First-principles data

| crystal | system | theory | remark | Y 3d5/2 relative binding energy (substrate line set to zero) [eV] |
|---|---|---|---|---|
| hydroxylated bixbyite Y2O3(111), with 3.1 bridging OH per nm² | surface Y atom (bonded to 5 O; 1.4 Å below the adsorbate-free surface's top heavy atom) beside the adsorbed product of the step O-H* + HfCl4 → O-HfCl3* + HCl, coverage 0.52 per nm² | HSE06 ΔSCF on r2SCAN+rVV10 geometries | its lab check passed, but had no case like this; the product may have lower forms; less sure for a transition metal in a compound | 0.37 |